Computed values

| Crystal | Theory | Remark | Activation barrier from the separately adsorbed reactants [eV] |
|---|---|---|---|
| the reaction WOF4* + Zn* → WOF3* + ZnF* on W(110) | r²SCAN+rVV10//rev-vdW-DF2 | the same calculation in rev-vdW-DF2 missed its lab check; only an estimate, as no saddle converged; the top lies below the separated reactants or products | -0.15 |
| the reaction Al(CH3)3Cl* + Ta(CH3)3Cl* → Ta(CH3)4Cl* + Al(CH3)2Cl* on Al-terminated Al3Ta(110) | rev-vdW-DF2 | this method missed its lab check; only an estimate, as no saddle converged | 1.43 |
| Ru(OH)F₄* + H* -> RuF₄* + H₂O* on Ru (0001) | r²SCAN+rVV10//rev-vdW-DF2 | the same calculation in rev-vdW-DF2 missed its lab check; the saddle is only one stage's, and another may be higher; DFT didn't follow the whole path | 1.32 |
| the reaction RhCl(PF3)2* + B* → Rh(PF3)2* + BCl* on Rh(111) | RPBE//rev-vdW-DF2 | - | 0.22 |